{"compound": "BaPtZnIn intermetallic", "space_group": "R3m, No. 160", "method": "PET-OMAD-S (machine-learned potential)", "shear modulus (Hill average) [GPa]": 14.12, "Young's modulus (Hill average) [GPa]": 38.78, "elastic constant C11 [GPa]": 89.58, "elastic constant C12 [GPa]": 59.70, "elastic constant C13 [GPa]": 30.52, "elastic constant C33 [GPa]": 60.50}